compound  space group  case  functional  remark  result
Sr₅Sb₃F  I4/mcm  (112) facet, outermost layer a half-occupied layer of Sr₂F₂, subsurface Sr, from the bulk band edges  r²SCAN+rVV10  -  E_vac − E_VBM 2.50 eV
SrAl₂S₄ (strontium thioaluminate)  Fddd  Mn-on-Al substitution (Mn_Al), site 32h at 0.08 0.3 0.25  hybrid DFT (HSE06)  -  charge-state transition level (0/+) referenced to the VBM 0.61 eV; charge-state transition level (0/+) under the CBM 4.20 eV; charge-state transition level (−/0) referenced to the VBM 1.40 eV; charge-state transition level (−/0) under the CBM 3.41 eV
Th₆Mg₂₃  Fm3̄m  (100) facet, outermost layer Th₄Mg₃, subsurface 4 Mg  DFT (r2SCAN)  -  work function φ 3.38 eV
Ti₃Bi₂  R3̄m  (011̄2) facet, outermost layer Bi, subsurface Ti  DFT (r2SCAN)  -  isotropic part of the surface stress tensor (positive for tension) 0.4 N/m
Cu₂ZnGe₀.₃₇₅Sn₀.₆₂₅S₄  I4̄2m  random alloy  hybrid DFT (HSE06)  -  calculated band gap E_g 1.32 eV
ScTaO4  Pnc2  interstitial Sc  hybrid DFT (HSE06)  further charges may be stable  charge-state transition level (2+/3+) referenced to the VBM 4.45 eV; charge-state transition level (2+/3+) under the CBM 0.79 eV; charge-state transition level (+/2+) referenced to the VBM 4.81 eV; charge-state transition level (+/2+) under the CBM 0.43 eV
Sc₃Pt₂Au  P4/mmm  (110) facet, outermost layer Sc₃Pt₂Au, subsurface Sc₃Pt₂Au  DFT (r2SCAN)  -  isotropic part of the surface stress tensor (positive for tension) 2.1 N/m
Sr2P6O17  P21  (001) surface, ending in O over PO3 (out of PO4), half a plane of P, O (out of PO4) and Sr  DFT (r2SCAN)  -  E_surf 0.76 J/m²